1. bilayer of GaSe-type Ga2SeTe (Se-Ga-Ga-Te from the bottom) on ZrSe2 in AbC CaaC stacking, site order bottom to top, uppercase = anion, coherently strained layers: r2SCAN+rVV10 (remark: not checked against measurements) energy relative to AbC AbbA stacking 82.32 meV per unit cell, interlayer distance between facing atomic planes 3.820 angstrom, potential step ΔV (upper minus lower vacuum) 464.5 mV
2. bilayer of GaSe-type Ga2SSe (Se-Ga-Ga-S from the bottom) on PtSe2 midway between AbC AbbA and AbC BccB stacking, site order bottom to top, uppercase = anion, coherently strained layers: r2SCAN+rVV10 (remark: not checked against measurements) energy relative to AbC AbbA stacking 12.01 meV per unit cell, interlayer distance between facing atomic planes 3.341 angstrom, potential step ΔV (upper minus lower vacuum) -86.6 mV